DFT results

Zr4NiBi2 [I4/mcm, #140], (101) surface plane, 9.2 Å slab by HSE → vacuum work function 3.46 eV
TiSi2 [P3_212, #153], Li_Si center, 1 of 18 replaced by GGA-PBEsol → substitutional energy 1.98 eV
Hf5Ti2C7 [P-1], O substituting for C (site 2 of 4), 1 in 14 by MS-PBEl → N(E) within ~0.4 eV of EF 0.154 states/eV per atom
TaSn2 [I4/mcm, #140], (101) surface plane, 10.8 Å slab by MS-PBEl → vacuum work function 4.23 eV
MgMoIr2 [P4/mmm, #123] by GGA-PBEsol → N(E) within ~0.4 eV of EF 0.591 states/eV per atom
Y6FeSb2 [P-62m] by GGA-PBEsol → N(E) within ~0.4 eV of EF 1.060 states/eV per atom, spin polarization near EF 4.35 %, max. atomic spin moment ms 1.242 μ_B
Hf2Ni3CuAl2 [P3m1], (11-20) surface, 10.2 Å film by r²SCAN → vacuum work function 4.48 eV
Ta2Nb4CN5 [C2/m, #12], (100) surface plane, 16.9 Å slab by r²SCAN → vacuum work function 3.62 eV
zircon-type PrCrO4, (110) surface plane, 7.7 Å slab by SOGGA (remark: doubtful: it includes the strain energy of another functional's geometry) → surface energy per unit area 0.66 J m-2
Ti5Co3 [P6_3/mcm, #193], neutral O_i center, 32-atom supercell by r²SCAN → largest atomic shift in the host crystal 0.050 Å
RbVBr3, (10-10) film, about 13 Å thick, with Cs for the outermost Rb by HSE → max. atomic spin moment ms 2.661 μ_B
MgCu3Zn2, film with its surfaces parallel to the (10-10) planes, ≈11 Å thick, Cu → Ag substitution at the outermost Cu sites by r²SCAN (remark: doubtful) → N(E) within ~0.2 eV of EF 0.370 states/eV per atom
TiMoAl4 [I-4m2, #119], neutral Va_Al center (next to 8 Al and 4 Mo), 48-atom simulation cell, with respect to the elemental phases by HSE (remark: doubtful: it includes the strain energy of another functional's geometry) → defect formation energy 1.49 eV
aluminate sodalite Cd4Al6O12Te by HSE → calculated largest gap near EF 3.869 eV, calculated energy gap between occupied and unoccupied states 3.869 eV
Nb5WMn4 [P4/mmm, #123], (110) surface plane, 6.5 Å slab by SevenNet-0 (machine-learned potential) → surface energy per unit area 2.65 J m-2
Rh3Sn [Pm-3m, #221] by GGA-PBEsol (remark: without LO-TO splitting) → highest optical phonon frequency at Γ 221 cm^-1